[PBEsol] Mn2FeGe (#40), (100) face, 6.2 Å film (remark: doubtful): work function = 4.72 eV
[LDA] CdZnS2 (P3m1), (11-20) surface, 7.9 Å film: theoretical band gap = 2.02 eV
[PBEsol] GaInO3 (#148) (remark: doubtful: it includes the strain energy of another functional's geometry): energy of formation = -1.86 eV per atom
[rev-vdW-DF2] MnFeTe2 (#115), freestanding sheet, 1 layer: density of states within about 0.2 eV of the Fermi level = 0.633 states/eV per atom, spin polarisation near the Fermi level = 52.55 %, largest spin moment on one atom = 2.093 μB
[r²SCAN] NbWS4 (#6), freestanding sheet, 2 layers: work function = 6.11 eV
[PBEsol] zinc blende CdTe (#216): bulk modulus = 41 GPa [lab value: bulk modulus 42 GPa (cubic ZnS type, mean cation polyhedral modulus, equals crystal's by symmetry)]
[PBEsol] ordered Hf0.5Zr0.5O2 (#4), (001) face, 10.5 Å film: mean distance to the nearest neighbour = 2.020 Å, distance between the film's outermost nuclei = 9.564 Å, shortest distance between two atoms = 1.941 Å
[PBEsol] ThAlPt2 (#63): volume = 19.7 Å³ per atom
[PBE+D3(BJ)] HfSSe (#8), freestanding sheet, 1 layer: hole mass (harmonic mean over directions) = 0.194 m_e
[vdW-DF-cx] NiAl3 (#166), (11-20) face, 7.0 Å film: density of states within about 0.2 eV of the Fermi level = 0.506 states/eV per atom
[PBE] AlIn2GaO6 (R3): bulk modulus = 162 GPa
[PBEsol] CoCu4 (#12), Ni_Cu (next to 2 Co and 10 Cu), 4.17% Ni: density of states within about 0.4 eV of the Fermi level = 0.733 states/eV per atom, spin polarisation near the Fermi level = -50.97 %, net spin moment of the cell = 8.373 μB, largest spin moment on one atom = 1.394 μB